Computed values

Q: What does PBEsol+DMFT give for RhPtNiGa(110) surface (space group #216) (8.4 Å film)?
A: The largest lasting moment of a d shell in the paramagnet is 0.721 μB, the largest instantaneous moment of a d shell is 1.193 μB and the mass enhancement of the quasiparticles is 1.982.

Q: What does PBEsol+DMFT give for Cd substituting for Ti in L12 TiAl3 (space group Pm-3m) (25% Cd)?
A: The largest lasting moment of a d shell in the paramagnet is 0.148 μB and the largest instantaneous moment of a d shell is 1.657 μB.

Q: What does PBEsol+DMFT give for TaRhCoZn (space group #216)?
A: The largest lasting moment of a d shell in the paramagnet is 0.487 μB and the largest instantaneous moment of a d shell is 1.472 μB.

Q: What does PBEsol+DMFT give for Au replacing Ru in RuFeIrSi (space group #216) (25% Au)?
A: The largest lasting moment of a d shell in the paramagnet is 2.716 μB and the largest instantaneous moment of a d shell is 2.874 μB.